Simulation summary

- electron-induced cleavage of a free CF3CH2OCF2CHF2 molecule into neutral CHF2CF2OCH2, the CF3⁺ fragment ion and 2 outgoing electrons, parent molecule: 1,1,2,2-tetrafluoroethyl 2,2,2-trifluoroethyl ether: PBE0-D3(BJ)//ωB97X-D3(BJ) Eth (thermochemical, 0 K) 12.97 eV
- zinc-blende SiGe, B_Ge-V_Si complex, an ordered alloy, charge 0, spin 1/2, about Cs symmetry, nucleus: Si with 4 Ge at 2.40 to 2.41 Å, 6.08 Å from the atom with the most spin, mean of 2 alike: r²SCAN on HSE06 geometries Voronoi atomic spin population ρ 0.021 electrons
- O-deficient orthorhombic Pca2_1 ZrO2 with uncompensated vacancies on 6.25% of the O sites, zero stress, Zr32O60 supercell, single domain, axis 1 ∥ long axis, axis 3 ∥ P (fluorite reference): r²SCAN+rVV10 (remark: not checked against measurements) elastic stiffness C11 360 GPa, elastic stiffness C22 353 GPa, elastic stiffness C33 290 GPa, elastic stiffness C23 108 GPa, elastic stiffness C13 105 GPa, elastic stiffness C12 150 GPa
- amorphous Ga-Zn oxide (Ga:Zn = 1:1), O atom (of those within 4 Å) whose 1s level changes most at interstitial H (charge -1): HSE06 ΔSCF on r²SCAN geometries (remark: not checked against measurements; a learned potential made the glass; without the cell's charged background, about 0.2 eV higher per unit of positive charge; some sites include a lasting rearrangement of the glass; most sites probably have a lower form) mean O 1s binding energy of 8 sites minus that of all O atoms in the defect-free film -0.27 eV, O 1s chemical shift with respect to the average O 1s binding energy in the defect-free film, lowest of 8 sites -0.91 eV, highest O 1s core-level shift among 8 sites, relative to the mean O 1s binding energy of the defect-free film 0.25 eV
- monoclinic ZrO2 [P21/c], Hg on Zr's site, net spin 1 μB at charge -3 and 0 μB at charge -4: r2SCAN meta-GGA (remark: one charge is never the lowest (negative U); it has rearranged away from the named sites; such values missed their lab check) relaxation energy in charge state -3, from the equilibrium geometry of charge state -4 1.19 eV, HR factor, q = -3, starting at the q = -4 geometry 75, effective phonon energy ħΩ in charge state -3, along the -3/-4 configuration coordinate 13 meV, relaxation energy in charge state -4, from the equilibrium geometry of charge state -3 1.37 eV, HR factor, q = -4, starting at the q = -3 geometry 66, effective phonon energy ħΩ in charge state -4, along the -3/-4 configuration coordinate 17 meV
- *CNH → *CN + *H over Ru(10-15): rev-vdW-DF2 (remark: not checked against measurements) reaction energy with each species adsorbed separately -0.19 eV
- amorphous mixed oxide of indium, gallium and zinc in the atomic proportions 3:2:1, O atom (bonded to 2 In, 1 Ga and 1 Zn; 2.84 Å from the defect) at an O vacancy (charge +2; the missing O was bonded to 2 In and 1 Zn; nearest metals In at 2.3 Å, In at 2.6 Å, Zn at 2.8 Å, Ga at 2.9 Å and Ga at 3.4 Å): r2SCAN meta-GGA (remark: such values missed their lab check; a learned potential made the glass) C_Q(¹⁷O) -2.42 MHz, asymmetry parameter of the nuclear quadrupole interaction 0.83
- the aqueous cleavage of the Al-F bond of AlF2(H2O)3-F by F⁻, 3 further explicit waters, etchant at 1 mol/L, a path on which the metal first binds the new group: ωB97M-V/SMD//B3LYP-D4 (remark: this method missed its lab check; ωB97M-V's barriers on metals are below measured ones) gas-phase electronic energy term in the Gibbs free energy barrier ΔG‡ at 25 °C 110.7 kJ/mol, implicit solvation contribution to the free energy barrier at 25 °C -64.4 kJ/mol, ZPE part of the Gibbs barrier (25 °C) -3.2 kJ/mol, finite-temperature enthalpy correction to the Gibbs free energy barrier (without ZPVE) at 25 °C -2.3 kJ/mol, −TΔS‡ at 25 °C 4.9 kJ/mol
- Ca-doped tetragonal (P42/nmc) ZrO2 with Ca on 3.12% of cation sites and compensating vacancies on 1.56% of O sites, lattice-matched to the polar phase's (111) plane under -3% biaxial strain, own minimum-energy orientation, cation disorder from a single Zr31CaO63 SQS: r²SCAN+rVV10 (remark: the tetragonal cell is distorted, and is tetragonal only on average) effective CN of Ca 6.7, d_mean(Ca), bond length 2.324 angstrom, effective CN of Zr 6.3, d_mean(Zr), bond length 2.133 angstrom, effective CN of O 3.2, d_mean(O), bond length 2.138 angstrom
- oxygen-transfer redox reaction MoO2F2(g) + CO(g) → MoOF2(g) + CO2(g): ωB97M-V//ωB97X-D3(BJ) singlet-path transmission coefficient κ (Eckart tunneling, highest TS, 100 °C) 1.2, singlet-path transmission coefficient κ (Eckart tunneling, highest TS, 200 °C) 1.1, singlet-path transmission coefficient κ (Eckart tunneling, highest TS, 300 °C) 1.1, singlet-path transmission coefficient κ (Eckart tunneling, highest TS, 400 °C) 1.1
- anatase titanium dioxide [I4_1/amd, #141], point defect Ba_Ti: r²SCAN with HSE06 band edges (remark: a further charge may be stable) maximum stable charge state, q_max 0.00 e, minimum stable charge state -2 e
- amorphous Al2O3 on an amorphous InGaZn4O7 substrate, added N atom (bonded to 1 O at 1.50 Å, 2 Al at 1.88 to 1.94 Å and 1 Zn at 2.19 Å; 2.1 Å into the amorphous Al2O3 from the interface) at an O vacancy with 2 N in place of 2 O beside it (charge +2; 1.2 Å into the amorphous Al2O3 from the interface) in a stack: r²SCAN ΔSCF on HSE06 geometries (remark: atoms' shifts narrowly missed their lab check; one small model of the interface; includes a wider rearrangement of the stack) N 1s BE vs. amorphous InGaZn4O7 VBM (calibrated to one measured line) 396.89 eV
- gas-phase dissociative ionization e⁻ + Mo(NCMe) → Mo⁺ + MeCN + 2 e⁻, NCMe: acetonitrile: B2GP-PLYP-D3(BJ)//ωB97X-D3(BJ) (remark: not checked against measurements) Eth (thermochemical, 0 K) 7.70 eV
- melt-quenched amorphous InGaZnO4 (quench rate 270 K/ps), Zn atom (neighbours O at 1.91, 1.99 and 2.03 Å; H at 1.69 Å; nearest metal In at 3.05 Å; 1.69 Å from the defect) at an O vacancy holding two H (charge +2; as one H on metal and a hydroxyl; the missing O was bonded to 1 In, 1 Ga and 2 Zn; nearest metals Ga at 1.8 Å, Zn at 2.1 Å, In at 2.3 Å, Zn at 2.5 Å and Zn at 3.3 Å): LAK on r²SCAN geometries (remark: such values missed their lab check; a learned potential made the glass) zinc-67 quadrupolar coupling C_Q -20.4 MHz, asymmetry parameter of the nuclear quadrupole interaction 0.61
- zinc-blende InP [F-43m], P on In's site next to Si on In's site, charge +1, Cs symmetry, local vibrational mode: the 8th highest of 10 found about its light atoms, in a phonon gap: r2SCAN meta-GGA (remark: the defect has a further local mode, which wasn't calculated; further local modes may be missing) proportion of the vibrational mode's kinetic energy localised on the silicon of the defect 0.27, fractional contribution to the mode kinetic energy from a P neighbour 2.34 Å away from the Si of the defect 0.21, fractional contribution to the mode kinetic energy from a P neighbour 2.33 Å away from the Si of the defect 0.07, fractional contribution to the mode kinetic energy from a P neighbour 2.29 Å away from the Si of the defect 0.06, fractional contribution to the mode kinetic energy from a P neighbour 2.21 Å away from the Si of the defect 0.03, proportion of the vibrational mode's kinetic energy localised on the phosphorus of the defect 0.02
- gas-phase dissociative ionization e⁻ + InMeBr2 → InMeBr⁺ + Br + 2 e⁻: CCSD(T)//ωB97X-D3(BJ) (remark: not checked against measurements) Eth (thermochemical, 0 K) 10.26 eV
- amorphous SiO2 with 4.1 OH per nm², inhibitor layer of (dimethylamino)dimethyl(3,3,3-trifluoropropyl)silane (bound by SiMe2(C2H4CF3)(NMe2) + H* → SiC5H10F3* + C2H7N), 1.45 nm² cell: optB88-vdW//r²SCAN+rVV10 (remark: r2SCAN+rVV10 missed its lab check on layers' densities and losses; one patch of a glass that a learned potential made; the slab has a lower form) saturation density of molecules, until sites are exhausted or further molecules bind over 0.5 eV more weakly than the first 2.1 molecules per nm²
- m-hafnium oxide, F_O-V_O complex, O sites: CN = 3 to Hf, d_avg = 2.08 Å, and CN = 3 to Hf, d_avg = 2.08 Å, M = 0 μB (q = +3), 1 μB (q = +2): HSE06 hybrid DFT (remark: the pair isn't bound at some charges; such values missed their lab check) relaxation energy in charge state +3, from the equilibrium geometry of charge state +2 1.31 eV, HR factor, q = +3, starting at the q = +2 geometry 44, effective phonon energy ħΩ in charge state +3, along the +3/+2 configuration coordinate 25 meV, relaxation energy in charge state +2, from the equilibrium geometry of charge state +3 1.30 eV, HR factor, q = +2, starting at the q = +3 geometry 43, effective phonon energy ħΩ in charge state +2, along the +3/+2 configuration coordinate 26 meV
- S at an Al site of the [-111] Σ7 (321) symmetric tilt grain boundary in NiAl with the CsCl structure, one segregated atom for every 0.92 nm² of boundary: RPBE (remark: not checked against measurements) minimum segregation energy over all sites, relative to a substitutional site in bulk NiAl (negative if bound) -0.96 eV
- beta-Ga2O3 (-201) twin GB: GGA-PBEsol (remark: not checked against measurements) separation work 1.60 J/m2
- gas-phase dissociative ionization e⁻ + GeCl(OEt) → GeCl + OEt⁺ (rearranged) + 2 e⁻: B2GP-PLYP-D3(BJ)//ωB97X-D3(BJ) (remark: not checked against measurements) Eth (thermochemical, 0 K) 10.28 eV
- adsorbed CCHCHC(C)CC on Ir(211): r²SCAN+rVV10//rev-vdW-DF2 (remark: the same calculation in rev-vdW-DF2 missed its lab check) formation energy w.r.t. CH4(g) + H2(g) 8.77 eV
- amorphous mixed oxide of indium, gallium and zinc in the atomic proportions 5:1:6, O atom (bonded to 3 In and 1 Zn; 3.84 Å from the defect) at an O vacancy (charge +2; the missing O was bonded to 4 In; nearest metals In at 1.7 Å, In at 2.1 Å, In at 2.3 Å, In at 2.5 Å and Zn at 3.2 Å): r2SCAN meta-GGA (remark: such values missed their lab check; a learned potential made the glass; includes a lasting rearrangement of the glass) C_Q(¹⁷O) 2.48 MHz, asymmetry parameter of the nuclear quadrupole interaction 0.46
- wurtzite gallium nitride [P6_3mc, #186], Mg_Ga-V_N complex, charge +2, atom: Ga with 3 N at 1.87 Å, 2.3 Å from the defect: r²SCAN ΔSCF (remark: such values missed their lab check, which had only other elements) Ga 2p core-level shift (CLS) referenced to the ideal bulk crystal 1.65 eV, Ga 2p initial-state CLS vs. defect-free bulk 1.79 eV, ΔEB(Ga 2p) due to final-state effects (vs. the pristine host) -0.14 eV
- O-deficient, Al-doped monoclinic HfO2 (P21/c), 18.8% of cation sites holding Al and 4.69% of O sites empty for charge neutrality, relaxed lattice parameters and positions (zero stress), one Hf26Al6O61 SQS, no configurational averaging: r²SCAN+rVV10 lattice angle β 99.5 deg, volume/cation 33.23 Å^3
- gaseous WCp2H, name: bis(cyclopentadienyl)hydridotungsten: ωB97M-V without VV10//ωB97X-D3(BJ) (remark: not checked against measurements) mean electronic polarisability at zero frequency 21.0 Å^3
- an isolated pair of neutral Rh and Hg atoms, lowest electronic state found, relative to the separate atoms: scalar-relativistic CCSD(T) (remark: not checked against measurements) interaction energy at a separation of 2.6 Å -0.386 eV
- gas-phase reaction Zn(OEt)2 + HF → ZnF(OEt) + EtOH: transition-state theory on PBE0-D3(BJ) (remark: not checked against measurements; the saddle lies below the separated products; the reactants first form a complex; the barrier from the reactants' complex may be much higher) log10 of the pseudo-first-order rate constant in s⁻¹ at 100 Pa of co-reactant and 400 °C 6.3
- (2×1) Si(100) with one fluorine atom chemisorbed on each atom of the surface dimers, etch step (*Si)2(*SiF)CF + HF(g) → (*Si)2CHF + *SiF2 (HF breaking the C-Si dimer bond; C in place of the reacting Si atom), lateral cell size: 1.18 nm²: r²SCAN+rVV10 (remark: its k-points omit Γ, so the gap may be too wide) pre-reaction highest occupied energy level of the slab with respect to vacuum -6.78 eV, slab conduction band minimum (CBM) including surface states, relative to vacuum, before reaction -5.40 eV, slab HOMO energy vs. vacuum after reaction, with any gas-phase product removed -6.67 eV, slab LUMO energy vs. vacuum after reaction, with any gas-phase product removed -5.21 eV
- amorphous In-Ga-O (In:Ga = 1:2) containing one interstitial O2 molecule, charge state 0, triplet O2, neither O atom bonded to a metal: r2SCAN meta-GGA (remark: a learned potential made the glass) r(O–O) 1.205 angstrom, harmonic frequency of the defect's highest localized mode with the host clamped 1577 cm-1, avg. Bader charge per atom of that O -0.05 e
- dissociation of adsorbed SiCl3F into adsorbed SiCl3 and an adsorbed F atom on Ni-terminated δ-Ni2Si(100) (axes b < a < c): harmonic transition-state theory on rev-vdW-DF2 (remark: this method missed its lab check on barriers; only an estimate, as no saddle converged) log10 of the forward rate constant in s⁻¹ at 200 °C 2.5, log10 of the forward rate constant in s⁻¹ at 300 °C 4.3, log10 of the forward rate constant in s⁻¹ at 400 °C 5.6, log₁₀(k_−1/s⁻¹), reverse step, per site with θ = 1 for each reacting adsorbate, T = 300 °C 1.4, log10 of the reactive uptake coefficient per gas-surface collision at T = 300 °C -5.1
- HfSiO4 [I41/amd], vacancy of O, charge -3, spin 1/2, about Cs symmetry, nucleus: Hf with 7 O at 2.09 to 2.38 Å and 1 Hf at 3.06 Å, 3.06 Å from the atom with the most spin: HSE06 hybrid DFT (remark: hardly checked against measurements for such a metal; the state is in doubt; the orbital term is left out, and may be large; the isotropic part lacks core polarization) ¹⁷⁷Hf HFC principal value Aii (lowest in magnitude) -18.4 MHz, ¹⁷⁷Hf A-tensor eigenvalue of intermediate magnitude -20.3 MHz, hafnium-177 hyperfine interaction tensor eigenvalue farthest from zero -25.5 MHz